Computed values

SnPbTe2(10-11) surface (R-3m), terminated by half a plane of Pb, with Te beneath by r²SCAN+rVV10 → surface energy σ 0.43 J/m2
Al3Ga2O8(111) surface (C2/m), O-terminated, with O and Al beneath by DFT-r2SCAN → surface energy σ 0.79 J/m2
NbLi3O4 (P2/c), electron trapped by its own lattice distortion by DFT-r2SCAN → polaron binding energy 0.81 eV, level position below the CBM 2.11 eV, distortion energy E_dist 1.30 eV, hopping barrier 0.16 eV
ZnSnSb1.25P0.75 (I-42d), chemically disordered alloy by DFT-HSE06 → bandgap to the lowest conduction state at the zone-edge wave vector (0.5, 0.5, 0) 1.03 eV, bandgap to the lowest conduction state at the zone-edge wave vector (0, 0, 1) 1.20 eV